Cu$_{2}$GeTe$_{2}$Se (Cmc2$_{1}$); r²SCAN+rVV10; interband ε$_{2}$ at 3 eV 8.8; interband ε$_{2}$ at 5 eV 7.5
CsBaAcBr$_{6}$ (P-31c); r²SCAN+rVV10; theoretical minimum direct band gap with spin-orbit coupling 5.05 eV
C$_{10}$H$_{17}$AuCuN$_{6}$O (P-1); r²SCAN+rVV10; average Bader volume of Cu 11.5 Å3; average Bader volume of Au 20.4 Å3; average Bader volume of C 9.7 Å3; average Bader volume of O 16.3 Å3; average Bader volume of N 17.2 Å3; average Bader volume of H 6.2 Å3
Ni$_{4}$As$_{3}$SeS$_{4}$ (R3); r²SCAN; C11 179 GPa; C12 59.7 GPa; C13 61.7 GPa; C33 173 GPa; C44 65.5 GPa; C14 1.2 GPa
La$_{4}$AgAl (P2$_{1}$/m); r²SCAN; partial DOS of La 5d states at E$_{F}$ per eV and La atom 1.19; partial DOS of La 4f states at E$_{F}$ per eV and La atom 0.12; partial DOS of Ag 4d states at E$_{F}$ per eV and Ag atom 0.060; partial DOS of Al 3p states at E$_{F}$ per eV and Al atom 0.49
Ti3Cu2Au2 (I4/mmm); r²SCAN; density of states at the Fermi level with spin-orbit coupling 0.36 per eV per atom
CaYRh$_{2}$ (P4/mmm); r²SCAN; partial DOS of Ca 3d states at E$_{F}$ per eV and Ca atom 0.19; partial DOS of Y 4d states at E$_{F}$ per eV and Y atom 0.39; partial DOS of Rh 4d states at E$_{F}$ per eV and Rh atom 0.22
Zr$_{2}$Ti$_{2}$In (I4/mmm); r²SCAN; width of the hyperbolic frequency range 0.00 eV; mean ε2 over 800–2500 nm (interband only, no Drude term) 37